Computed values

TlCdZrF7 (Cmcm, no. 63); RS-DDH; theoretical max. energy gap near EF: 8.237 eV; theoretical E_gap (HOMO-LUMO): 8.237 eV
half-Heusler TiPtGe; r2SCANh; theoretical max. energy gap near EF: 1.658 eV; theoretical E_gap (HOMO-LUMO): 1.658 eV
Cd2AlBiO6 (R3), Zn substituting for Cd (site 2 of 2), 1 in 8; DD-r2SCANH (remark: doubtful); theoretical max. energy gap near EF: 2.853 eV
Sc5In2AlN8 (C222); hybrid DFT (HSE06); theoretical max. energy gap near EF: 1.917 eV; theoretical E_gap (HOMO-LUMO): 1.917 eV
Ag2AlGaTe4 (I-4), Zn substituting for Al, 1 in 4; DFT (PBEsol); theoretical max. energy gap near EF: 0.629 eV; theoretical E_gap (HOMO-LUMO): 0.000 eV
pyrochlore indium digermanate; PBE0; theoretical max. energy gap near EF: 3.884 eV; theoretical E_gap (HOMO-LUMO): 3.884 eV [experiment: In2Ge2O7 (C2/m): band gap = 4.43 eV]
La2ZnCrO6 (R-3, no. 148), Ga_Zn center, on 1 of 4 sublattice sites; DFT (r2SCAN); theoretical max. energy gap near EF: 1.332 eV; theoretical E_gap (HOMO-LUMO): 0.130 eV
perovskite potassium vanadium trifluoride (Pm-3m, no. 221), Ba_K center, on 1 of 8 sublattice sites; hybrid DFT (HSE06) (remark: not the ground state; doubtful: the moment doesn't fit the electron count, so bands are partly filled on this k-mesh); theoretical max. energy gap near EF: 2.773 eV; theoretical E_gap (HOMO-LUMO): 0.000 eV; total spin moment ms of the cell: 24.75 Bohr magnetons; largest on-site spin moment: 2.445 Bohr magnetons
Li2AgInCl6 (R3); hybrid DFT (HSE06); theoretical max. energy gap near EF: 3.711 eV; theoretical E_gap (HOMO-LUMO): 3.711 eV
Li3CuCl4 (R3m, no. 160), neutral V_Cu center, 32-atom simulation cell; MS-B86bl; theoretical max. energy gap near EF: 3.250 eV; theoretical E_gap (HOMO-LUMO): 0.000 eV
Al2PAs (R3m, no. 160); DFT (LDA); theoretical max. energy gap near EF: 1.204 eV; theoretical E_gap (HOMO-LUMO): 1.204 eV
Ga2SSe2 (Cm, no. 8), neutral V_S center, 30-atom simulation cell; hybrid DFT (HSE06) (remark: doubtful); theoretical max. energy gap near EF: 0.693 eV
SnGeTe2 (C2, no. 5), neutral V_Ge center (site 2 of 3), 36-atom simulation cell; hybrid DFT (HSE06); theoretical max. energy gap near EF: 0.574 eV; theoretical E_gap (HOMO-LUMO): 0.000 eV
monoclinic caesium tetraiodocadmate (P2_1/m, no. 11), In_Cd center, on 1 of 4 sublattice sites; hybrid DFT (HSE06); theoretical max. energy gap near EF: 1.693 eV; theoretical E_gap (HOMO-LUMO): 0.926 eV; total spin moment ms of the cell: 1 Bohr magnetons; largest on-site spin moment: 0.287 Bohr magnetons
Ca3MgO4 (P4/mmm, no. 123), neutral V_O center (next to 2 Ca and 4 Mg), 32-atom simulation cell; r2SCANh; theoretical max. energy gap near EF: 2.615 eV; theoretical E_gap (HOMO-LUMO): 1.694 eV
Sr4FeSbO8 (Cmmm, no. 65); hybrid DFT (HSE06) (remark: not the ground state); theoretical max. energy gap near EF: 3.225 eV; theoretical E_gap (HOMO-LUMO): 3.225 eV; largest on-site spin moment: 4.157 Bohr magnetons